According to rev-vdW-DF2, Sb3GaSe3STe2 (Cm) has a mixing energy relative to Sb$_{3}$GaSe$_{4}$Te$_{2}$ and Sb$_{3}$GaS$_{4}$Te$_{2}$ in the Cm structure of 3.248 meV per atom.